Simulation summary

formula & system & functional & remark & result \\
\hline
O vacancy with added NH near the interface of amorphous Al$_2$O$_3$ on β-Ga$_2$O$_3$($\bar{2}$01) & distance into β-Ga$_2$O$_3$ from interface 1: 1.1 Å & hybrid DFT (HSE06) & one site in one model; the passivant doesn't stay bonded at the defect; this method missed its lab check & a$_{iso}$ (14N, atom with the most spin, q = +1) 31.0 MHz \\
V_Al near the Si$_3$N$_4$/Al$_{0.25}$Ga$_{0.75}$N interface on the polar faces of Al$_{0.25}$Ga$_{0.75}$N & site 5.8 Å inside Al$_{0.25}$Ga$_{0.75}$N from interface 1, where the metal face (0001) of Al$_{0.25}$Ga$_{0.75}$N meets Si$_3$N$_4$, with 4 N nearest neighbours & hybrid DFT (HSE06) & one site in one model; the defect moves or rebonds away from this site; this method missed its lab check & a$_{iso}$ (14N, atom with the most spin, q = +4) 30.6 MHz \\
O_N at an interfacial N dangling bond with three Ga back-bonds in Si$_3$N$_4$ on the polar faces of GaN & 1.1 Å from the Si$_3$N$_4$/N-face GaN(000$\bar{1}$) interface (interface 2), on the GaN side & hybrid DFT (HSE06) & one site in one model; this method missed its lab check & a$_{iso}$ (14N, atom with the most spin, q = +1) 35.9 MHz \\
interstitial N near the interface of SiO2 on Si3N4 & 1.2 Å into the amorphous SiO2 from interface 1, bonded to 1 N at charge +3, bonded to 3 Si at charge -3 & hybrid DFT (HSE06) & one site in one model; the defect moves or rebonds away from this site; this method missed its lab check & a$_{iso}$ (14N, atom with the most spin, q = -2) 24.4 MHz \\
N on O's site near the interface of amorphous HfO2 on amorphous InGa3Zn2O8 & 0.6 Å into the amorphous InGa3Zn2O8 from interface 1, at a site bonded to 1 Ga + 1 Hf + 1 Zn & hybrid DFT (HSE06) & one site in one model; this method missed its lab check & a$_{iso}$ (14N, atom with the most spin, q = +2) 33.6 MHz \\
N_O + H near the interface of amorphous Al$_2$O$_3$ on amorphous InGa$_3$Zn$_2$O$_8$ & within non-crystalline InGa$_3$Zn$_2$O$_8$, 6.3 Å from interface no. 1 & hybrid DFT (HSE06) & one site in one model; this method missed its lab check & a$_{iso}$ (14N, atom with the most spin, q = +1) 37.3 MHz \\
an O vacancy with added N near the interface of amorphous Al2O3 on amorphous InGaZnO4 & 1.6 Å into the amorphous InGaZnO4 from interface 2 & hybrid DFT (HSE06) & one site in one model; this method missed its lab check & a$_{iso}$ (14N, atom with the most spin, q = +4) 41.5 MHz \\
O vacancy with 2 N in place of 2 O beside it near the interface of orthorhombic Hf0.5Zr0.5O2(100) on amorphous SiO2 & orthorhombic Hf$_{0.5}$Zr$_{0.5}$O$_2$ side, distance to interface 1 = 0.3 Å & hybrid DFT (HSE06) & one site in one model; the defect moves or rebonds away from this site; this method missed its lab check & a$_{iso}$ (14N, atom with the most spin, q = +5) 68.9 MHz \\
substitutional nitrogen (N_O) near the interface in an amorphous Al$_2$O$_3$-on-InGaZn$_4$O$_7$ stack, both layers amorphous & 2.3 Å from interface 1 in a-Al$_2$O$_3$, coordinated by 4 Al & hybrid DFT (HSE06) & one site in one model; this method missed its lab check & a$_{iso}$ (14N, atom with the most spin, q = +4) 42.5 MHz \\
O interstitial near the Al$_2$SiO$_5$/GaN(0001) interface & 1.3 Å into a-Al$_2$SiO$_5$, interface 2 = N-face (000$\bar{1}$) GaN in contact with Al$_2$SiO$_5$, 2 Al + 1 Si bonding in the +2 charge state, 3 Al bonding in the -2 charge state & hybrid DFT (HSE06) & one site in one model; the defect moves or rebonds away from this site; this method missed its lab check & a$_{iso}$ (14N, atom with the most spin, q = +1) 12.8 MHz \\
V_Ga near the interface of pseudomorphic Al$_{0.5}$Ga$_{0.5}$N on GaN(0001) & interface 1 (Ga-polar (0001) GaN vs Al$_{0.5}$Ga$_{0.5}$N), 4.1 Å into Al$_{0.5}$Ga$_{0.5}$N, 4 N nearest neighbours & hybrid DFT (HSE06) & one site in one model; this method missed its lab check & a$_{iso}$ (14N, atom with the most spin, q = 0) 10.4 MHz \\
a Ga dangling bond (backed by three N) with added NH2 near the interface of Al2O3 on Al0.25Ga0.75N(0001) & 0.8 Å into the Al0.25Ga0.75N from interface 1, the Ga face, (0001), of Al0.25Ga0.75N against Al2O3 & hybrid DFT (HSE06) & one site in one model; its depth differs with its charge; this method missed its lab check & a$_{iso}$ (14N, atom with the most spin, q = +1) 52.4 MHz \\
Ga vacancy with added H near the interface of Al$_2$O$_3$ on GaN(0001) & 3.4 Å from the Al$_2$O$_3$/Ga-face GaN(0001) interface (interface 1), on the GaN side & hybrid DFT (HSE06) & one site in one model; the defect moves or rebonds away from this site; this method missed its lab check & a$_{iso}$ (14N, atom with the most spin, q = +3) 38.6 MHz \\